Simulation summary

According to Boltzmann equation in r2SCAN+rVV10, Cs7NbBi2Sb2 (Pmn21, no. 31) (temperature: 300) has an average κL at 300 K (BTE, r2SCAN) of 0.21 W/m·K, a minimum principal component of κph(300 K) from the BTE at the r²SCAN level of 0.21 W/m·K, a κL,max/κL,min at 300 K (r2SCAN, BTE) of 1.05, a mean relative phonon linewidth at 300 K (dispersion-corrected r2SCAN) of 5.1 % and a coherence fraction κC/(κP + κC) at 300 K in vdW-corrected r2SCAN of 42 %.
At the linear response in r2SCAN level, ordered Ba0.5Ca0.5Al4 (P4/mmm, no. 123) (spin-orbit: if heavy) shows a λ of 0.37.
According to r2SCAN+rVV10, Y5Bi4Te5 (I4/mmm, no. 139) has a mass per unit volume of 7.51 g/cm^3, a signed distance to the hull of all other phases (positive above) of 17 meV per atom, a cohesion energy of 4.44 eV per atom and a density of states at the Fermi level of 0.21 per eV per atom.
At the r²SCAN level, ThMgNi4 (F-43m) shows a cell volume per atom of 14.6 Å³/atom.
According to r²SCAN, a (0001) slab of Ta3C2H (R3m, no. 160) has an E_surf of 1.95 J/m^2.
According to r²SCAN, Nb6PtPb (Pm-3, no. 200) has a bulk modulus B of 186 GPa.
At the Boltzmann equation in r2SCAN+U level, Ni5O8 (C2/m, no. 12) (remark: without scattering by spins) shows a r2SCAN+U anisotropy ratio (max/min) of the lattice thermal conductivity at 300 K of 2.2, a lowest directional κL at 300 K (r²SCAN+U) of 21.22 W/m·K and a directionally averaged κL at 300 K (BTE, r2SCAN+U) of 37.67 W/m·K.
At the optB86b-vdW level, TlBi3Te2I6 (C2, no. 5) shows a cell volume per atom of 41.5 Å³/atom.
At the r2SCAN+rVV10 level, W2Si3As3SeS3 (P-6) shows a mass per unit volume of 5.48 g/cm^3, a signed distance to the hull of all other phases (positive above) of 31 meV per atom and a cohesion energy of 4.82 eV per atom.
According to r²SCAN, Ca2Sc4SiS5 (P2/m, no. 10) has a principal plasma energy ratio ħω_p,mid/ħω_p,max of 0.98, a solar absorptance of a flat surface of 64 %, a visible light transmittance of a film 200 nm thick of 0.00 %, a plasmonic quality factor −ε1/ε2 at 555 nm of 0.00, a R at 555 nm of 24 % and a reflectance difference between polarizations at 555 nm of 8 points.
At the r²SCAN level, ZnIn2HfN4 (Pmn21, no. 31) shows a high-frequency dielectric constant ε∞ (r2SCAN) of 6.21.
At the r²SCAN level, a (210) slab of Ca6Pb2ON (Fm-3m, no. 225) shows an E_surf of 1.01 J/m^2.